r2SCAN+rVV10 run on Na3SnBi2 (P4/mmm) finished: plasma energy (minimum over polarisation directions) = 2.53 eV, ωp,mid/ωp,max (principal values) = 1, solar absorptivity of a planar surface = 24 %, visible light transmittance of a film 10 nm thick = 72 %, Q_LSP (−ε′/ε″) at 1064 nm = 5.89, reflectance at 1064 nm = 87 %
r2SCAN meta-GGA run on Cs3Ge (C2), wavelength: 555, thickness: 200 finished: plasma energy (minimum over polarisation directions) = 1.25 eV, ωp,mid/ωp,max (principal values) = 0.98, transparency bandwidth above the lowest plasmon energy = 0.00 eV, reflectance at 555 nm = 12 %, Q_LSP (−ε′/ε″) at 555 nm = 0.00, lightness L* = 43
r2SCAN meta-GGA run on BaTeF (P4/nmm) finished: plasma energy (minimum over polarisation directions) = 0.04 eV, ωp,mid/ωp,max (principal values) = 1, solar absorptivity of a planar surface = 36 %, visible light transmittance of a film 10 nm thick = 94 %, Q_LSP (−ε′/ε″) at 633 nm = 6.24, reflectance at 633 nm = 68 %
r2SCAN meta-GGA run on SrCaNi2H6 (P4/mmm) finished: plasma energy (minimum over polarisation directions) = 4.84 eV, ωp,mid/ωp,max (principal values) = 1, solar absorptivity of a planar surface = 42 %, visible light transmittance of a film 200 nm thick = 4 %, Q_LSP (−ε′/ε″) at 555 nm = 0.00, reflectance at 555 nm = 14 %
r2SCAN meta-GGA run on Sc5Hf2N7 (C2/m) finished: plasma energy (minimum over polarisation directions) = 5.04 eV, ωp,mid/ωp,max (principal values) = 0.93, solar absorptivity of a planar surface = 42 %, visible light transmittance of a film 10 nm thick = 95 %, Q_LSP (−ε′/ε″) at 633 nm = 0.34, reflectance at 633 nm = 29 %
r2SCAN meta-GGA run on Cd2B9N9 (P2/m), wavelength: 633, thickness: 10 finished: plasma energy (minimum over polarisation directions) = 0.00 eV, ωp,mid/ωp,max (principal values) = 0.99, transparency bandwidth above the lowest plasmon energy = 1.97 eV, reflectance at 633 nm = 65 %, Q_LSP (−ε′/ε″) at 633 nm = 0.00, lightness L* = 82
r2SCAN+rVV10 run on Sr2LaO3 (Immm) finished: plasma energy (minimum over polarisation directions) = 4.22 eV, ωp,mid/ωp,max (principal values) = 0.99, solar absorptivity of a planar surface = 43 %, visible light transmittance of a film 10 nm thick = 92 %, Q_LSP (−ε′/ε″) at 633 nm = 1.26, reflectance at 633 nm = 50 %
r2SCAN+rVV10 run on Mg4Cu3ZnGe4 (P-43m) finished: plasma energy (minimum over polarisation directions) = 6.12 eV, ωp,mid/ωp,max (principal values) = 1, solar absorptivity of a planar surface = 38 %
r2SCAN meta-GGA run on Sr21La6O26 (I4/mmm) finished: plasma energy (minimum over polarisation directions) = 2.22 eV, ωp,mid/ωp,max (principal values) = 1, solar absorptivity of a planar surface = 61 %, visible light transmittance of a film 200 nm thick = 8 %, Q_LSP (−ε′/ε″) at 555 nm = 0.00, reflectance at 555 nm = 8 %
r2SCAN meta-GGA run on BaAcC4 (C2/m), wavelength: 633, thickness: 10 finished: plasma energy (minimum over polarisation directions) = 2.81 eV, ωp,mid/ωp,max (principal values) = 0.86, transparency bandwidth above the lowest plasmon energy = 1.49 eV, reflectance at 633 nm = 46 %, Q_LSP (−ε′/ε″) at 633 nm = 1.42, lightness L* = 46
r2SCAN meta-GGA run on K2TaWO6 (Fm-3m) finished: plasma energy (minimum over polarisation directions) = 4.09 eV, ωp,mid/ωp,max (principal values) = 1, solar absorptivity of a planar surface = 47 %, visible light transmittance of a film 10 nm thick = 98 %, Q_LSP (−ε′/ε″) at 633 nm = 0.00, reflectance at 633 nm = 9 %
r2SCAN meta-GGA run on KBaBi2O6 (Fm-3m) finished: plasma energy (minimum over polarisation directions) = 3.97 eV, ωp,mid/ωp,max (principal values) = 1, solar absorptivity of a planar surface = 56 %, visible light transmittance of a film 10 nm thick = 84 %, Q_LSP (−ε′/ε″) at 633 nm = 0.00, reflectance at 633 nm = 5 %
r2SCAN meta-GGA run on K2NiF4-type Ba2RuO4 finished: plasma energy (minimum over polarisation directions) = 0.54 eV, ωp,mid/ωp,max (principal values) = 1, solar absorptivity of a planar surface = 74 %, visible light transmittance of a film 200 nm thick = 18 %, Q_LSP (−ε′/ε″) at 555 nm = 0.00, reflectance at 555 nm = 20 %
DFT (PBEsol) run on CaTm5MgS8 (Immm), wavelength: 555, thickness: 200 finished: plasma energy (minimum over polarisation directions) = 4.24 eV, ωp,mid/ωp,max (principal values) = 0.99, transparency bandwidth above the lowest plasmon energy = 0.00 eV, reflectance at 555 nm = 10 %, Q_LSP (−ε′/ε″) at 555 nm = 0.00, lightness L* = 38
r2SCAN+rVV10 run on KB4N4 (R3m) finished: plasma energy (minimum over polarisation directions) = 1.50 eV, ωp,mid/ωp,max (principal values) = 1, solar absorptivity of a planar surface = 59 %, visible light transmittance of a film 10 nm thick = 91 %, Q_LSP (−ε′/ε″) at 1550 nm = 5.14, reflectance at 1550 nm = 63 %
r2SCAN meta-GGA run on Ca2LuSe2S (P-3m1) finished: plasma energy (minimum over polarisation directions) = 1.93 eV, ωp,mid/ωp,max (principal values) = 1, solar absorptivity of a planar surface = 58 %, visible light transmittance of a film 10 nm thick = 94 %, Q_LSP (−ε′/ε″) at 633 nm = 0.00, reflectance at 633 nm = 4 %